Calculations on wurtzite ZnO co-doped with Li (4.17% of cation sites) and Sc (4.17% of cation sites) (stress-free, single Zn44Li2Sc2O48 special quasirandom structure, lowest-barrier path found without constraints for polarization reversal in 48 formula units) with DFT-r2SCAN (remark: not checked against measurements) yield a switching barrier of 56.5 meV per formula unit.
Calculations on Br bound to the N vacancy in Ti2N in P4_2/mnm (Br neighboring 6 Ti, incl. N vacancy formation, μ_Br from Br2(g), μ_N from pure N) with PBEsol on rescaled r2SCAN geometries (remark: not checked against measurements) yield a solution energy (without zero-point energy) of 6.26 eV and a solution energy (with zero-point energy from r2SCAN) of 6.31 eV.